## BiRhTe (No. 198), temperature: 600, bands: hse06, carriers: electrons, doping: 19
AMSET without the carriers' screening of phonons (r2SCAN's bands fitted to HSE06's, with spin-orbit coupling) results
polar optical phonon (POP) fraction of intrinsic electron scattering at 600 K: 91 %
electron POP scattering rate at 600 K (undoped crystal): 25.1 per ps
S (AMSET, n_e = 10¹⁹ cm⁻³, T = 600 K): -68 μV K⁻¹

## CsNaSn₂Sb₂ (No. 166)
AMSET without the carriers' screening of phonons (r2SCAN's bands fitted to HSE06's, with spin-orbit coupling) results
polar optical phonon (POP) fraction of intrinsic electron scattering at 600 K: 90 %
AMSET peak σS² along the most favourable axis divided by σS² along the least favourable axis at equal n-type doping and 600 K: 1.9
AMSET power factor at 600 K and optimal electron doping along the most favourable axis: 45.7 μW/(cm K²)
n-type electrical conductivity from AMSET at a carrier density of 10¹⁹ cm⁻³ and T = 600 K: 99 S/cm
electron mobility at n = 10¹⁹ cm⁻³ and 600 K (AMSET): 61 cm2/V·s

## Ag₂ZnSiTe₄ (No. 82), temperature: 600, bands: hse06, carriers: electrons, doping: 19
AMSET without the carriers' screening of phonons (r2SCAN's bands fitted to HSE06's, with spin-orbit coupling) results
polar optical phonon (POP) fraction of intrinsic electron scattering at 600 K: 84 %
electron POP scattering rate at 600 K (undoped crystal): 40.2 per ps
n-type electrical conductivity from AMSET at a carrier density of 10¹⁹ cm⁻³ and T = 600 K: 137 S/cm
S (AMSET, n_e = 10¹⁹ cm⁻³, T = 600 K): -253 μV K⁻¹

## BeGeSb2 (I-42d)
AMSET without the carriers' screening of phonons (r2SCAN's bands fitted to HSE06's, with spin-orbit coupling) results
polar optical phonon (POP) fraction of intrinsic electron scattering at 600 K: 92 %
AMSET peak σS² along the most favourable axis divided by σS² along the least favourable axis at equal n-type doping and 600 K: 1.9
AMSET power factor at 600 K and optimal electron doping along the most favourable axis: 72.8 μW/(cm K²)
n-type electrical conductivity from AMSET at a carrier density of 10¹⁹ cm⁻³ and T = 600 K: 454 S/cm
electron mobility at n = 10¹⁹ cm⁻³ and 600 K (AMSET): 282 cm2/V·s

## CaSn4Te5 (I4/m), temperature: 600, bands: hse06, carriers: electrons, doping: 19
AMSET without the carriers' screening of phonons (r2SCAN's bands fitted to HSE06's, with spin-orbit coupling) results
polar optical phonon (POP) fraction of intrinsic electron scattering at 600 K: 88 %
electron POP scattering rate at 600 K (undoped crystal): 80.2 per ps
S (AMSET, n_e = 10¹⁹ cm⁻³, T = 600 K): -372 μV K⁻¹

## BaCuScS₃ (No. 63)
AMSET without the carriers' screening of phonons (r2SCAN's bands fitted to HSE06's, with spin-orbit coupling) results
polar optical phonon (POP) fraction of intrinsic electron scattering at 600 K: 100 %
AMSET peak σS² along the most favourable axis divided by σS² along the least favourable axis at equal n-type doping and 600 K: 4.1
AMSET power factor at 600 K and optimal electron doping along the most favourable axis: 7.4 μW/(cm K²)
n-type electrical conductivity from AMSET at a carrier density of 10¹⁹ cm⁻³ and T = 600 K: 15 S/cm
electron mobility at n = 10¹⁹ cm⁻³ and 600 K (AMSET): 10 cm2/V·s

## LiAuGa₂Te₄ (No. 121), temperature: 600, bands: hse06, carriers: electrons, doping: 19
AMSET without the carriers' screening of phonons (r2SCAN's bands fitted to HSE06's, with spin-orbit coupling) results
polar optical phonon (POP) fraction of intrinsic electron scattering at 600 K: 87 %
electron POP scattering rate at 600 K (undoped crystal): 55.1 per ps
n-type electrical conductivity from AMSET at a carrier density of 10¹⁹ cm⁻³ and T = 600 K: 166 S/cm
S (AMSET, n_e = 10¹⁹ cm⁻³, T = 600 K): -278 μV K⁻¹

## Ag₂ZnGeTe₄ (No. 82), temperature: 600, bands: hse06, carriers: electrons, doping: 19
AMSET without the carriers' screening of phonons (r2SCAN's bands fitted to HSE06's, with spin-orbit coupling) results
polar optical phonon (POP) fraction of intrinsic electron scattering at 600 K: 79 %
electron POP scattering rate at 600 K (undoped crystal): 30.8 per ps
n-type electrical conductivity from AMSET at a carrier density of 10¹⁹ cm⁻³ and T = 600 K: 163 S/cm
S (AMSET, n_e = 10¹⁹ cm⁻³, T = 600 K): -283 μV K⁻¹